crystal & space group & system & method & result \\
\hline
CaGeSi$_3$ & No. 160 & - & DFT (r2SCAN) & density 3.02 g/cm³; energy above competing phases 28 meV/atom; cohesive energy 4.27 eV/atom; states at Fermi level 0.06 per eV per atom \\
Cr$_3$CAs & No. 63 & nonmagnetic calculation & DFT (r2SCAN) & density 7.30 g/cm³; cohesive energy 4.10 eV/atom; states at Fermi level 1.06 per eV per atom \\
Li$_3$BiS$_3$ & No. 161 & - & DFT (r2SCAN) & density 3.87 g/cm³; cohesive energy 3.36 eV/atom \\
YAuAl & No. 189 & nonmagnetic calculation & DFT (r2SCAN) & density 8.32 g/cm³; cohesive energy 4.58 eV/atom; states at Fermi level 0.52 per eV per atom \\
ZrGa$_2$ & No. 65 & - & DFT (PBE) & density 7.07 g/cm³; energy above competing phases -8 meV/atom; cohesive energy 4.38 eV/atom; states at Fermi level 0.34 per eV per atom \\
Li3Ru4O9 & C2/m & - & DFT (r2SCAN) & density 5.92 g/cm³; energy above competing phases 158 meV/atom; cohesive energy 4.77 eV/atom; states at Fermi level 0.22 per eV per atom \\
KCuThTe$_3$ & No. 63 & - & r2SCAN+rVV10 & density 6.09 g/cm³; energy above competing phases -16 meV/atom; cohesive energy 4.30 eV/atom \\
Dion–Jacobson layered perovskite CsLaNb$_2$O$_7$ & - & - & DFT (PBE) & density 5.33 g/cm³; energy above competing phases 26 meV/atom; cohesive energy 6.54 eV/atom \\
LiTaFe$_2$H$_6$ & No. 225 & nonmagnetic calculation & DFT (r2SCAN) & density 7.62 g/cm³; cohesive energy 3.22 eV/atom; states at Fermi level 0.45 per eV per atom \\
Li$_2$Mn$_3$Te$_4$ & No. 12 & - & r2SCAN+rVV10 & density 4.81 g/cm³; energy above competing phases 43 meV/atom; cohesive energy 3.36 eV/atom \\
K2NiO2 & I4/mmm & - & DFT (r2SCAN) & density 2.86 g/cm³; cohesive energy 3.74 eV/atom \\
GePH$_4$Cl$_3$ & No. 160 & - & r2SCAN+D4 & density 2.15 g/cm³; energy above competing phases -1 meV/atom \\